zircon dysprosium vanadate; TASK; largest spin moment on one atom 4.827 μB [lab value: ordered moment = 9 μB (for Dy, 1.85 K)]
MgMnMo2O8 (P2), 1 + 1 superlattice; WC; largest spin moment on one atom 4.108 μB
SrCaVO3 (P2/m), 1 + 1 superlattice; r²SCAN+D3(BJ) (remark: not the ground state); largest spin moment on one atom 2.450 μB
MnMgSe2 (P4/mmm), (1,1) superlattice; MVS (remark: not the ground state); largest spin moment on one atom 4.512 μB